First-principles data

When InZrS2 (P3m1) is calculated with r2SCAN+rVV10, the monolayer thickness t (top to bottom atomic plane) is 5.74 Å, the lattice strain on going from bulk to free-standing monolayer is 0.5 %, the bulk interlayer spacing is 8.64 Å and the shortest interlayer contact is 3.44 Å.

When Cu2Sb2Se5 (C2/m) is calculated with r2SCAN+rVV10, the monolayer thickness t (top to bottom atomic plane) is 6.01 Å, the bulk interlayer spacing is 8.66 Å and the shortest interlayer contact is 3.47 Å.

When Ta2WTe6 (C2/m) is calculated with r2SCAN+rVV10, the monolayer thickness t (top to bottom atomic plane) is 4.03 Å, the bulk interlayer spacing is 6.89 Å and the shortest interlayer contact is 3.77 Å.

We ran r2SCAN+rVV10 on InHCl4 (C2/c) (remark: The exfoliation energy lies outside the usual range, so it may be wrong) and found that its monolayer thickness t (top to bottom atomic plane) is 5.44 Å, its bulk interlayer spacing is 8.69 Å and its shortest interlayer contact is 3.59 Å.

We ran r2SCAN+rVV10 on MgC2S2O6F6 (R-3) and found that its monolayer thickness t (top to bottom atomic plane) is 7.72 Å, its lattice strain on going from bulk to free-standing monolayer is 0.0 %, its bulk interlayer spacing is 10.14 Å and its shortest interlayer contact is 2.95 Å.

When Pt$_2$CaBa$_3$ (C2/m, #12) is calculated with r2SCAN+rVV10, the monolayer thickness t (top to bottom atomic plane) is 3.84 Å, the bulk interlayer spacing is 7.13 Å and the shortest interlayer contact is 4.62 Å.

We ran r2SCAN+rVV10 on GeAsSe (C2/m, #12) and found that its monolayer thickness t (top to bottom atomic plane) is 3.44 Å, its bulk interlayer spacing is 5.74 Å and its shortest interlayer contact is 3.47 Å.

When BiLiO$_2$ (P4/nmm, #129) is calculated with r2SCAN+rVV10, the monolayer thickness t (top to bottom atomic plane) is 5.82 Å, the lattice strain on going from bulk to free-standing monolayer is -0.3 %, the bulk interlayer spacing is 9.32 Å and the shortest interlayer contact is 3.48 Å.

We ran r2SCAN+rVV10 on La$_6$CN$_2$ (C2/m, #12) and found that its monolayer thickness t (top to bottom atomic plane) is 2.89 Å, its bulk interlayer spacing is 6.67 Å and its shortest interlayer contact is 4.08 Å.

When NaSCN·2H2O (P-1) is calculated with r2SCAN+rVV10, the monolayer thickness t (top to bottom atomic plane) is 4.65 Å, the bulk interlayer spacing is 5.96 Å and the shortest interlayer contact is 1.88 Å.

We ran r2SCAN+rVV10 on C$_3$H$_6$NNaO$_4$ (P2$_1$/c, #14) and found that its monolayer thickness t (top to bottom atomic plane) is 12.30 Å, its lattice strain on going from bulk to free-standing monolayer is 0.0 %, its bulk interlayer spacing is 13.16 Å and its shortest interlayer contact is 2.44 Å.

When CuGa$_2$Se$_4$O$_{12}$ (P2$_1$/c, #14) is calculated with r2SCAN+rVV10, the monolayer thickness t (top to bottom atomic plane) is 5.48 Å, the bulk interlayer spacing is 7.57 Å and the shortest interlayer contact is 2.90 Å.